r²SCAN+rVV10 predicts that the reaction AlMe2(OiPr) → AlMe(OiPr)* + Me* (dissociative adsorption) on clean Mo(110) (1.12 nm² cell) (remark: the saddle covers only a later part of the step) has a d(Al–C) at the TS (bond cleaved) of 2.98 angstrom and a lower bound on the imaginary frequency of the transition state of 186 cm^-1.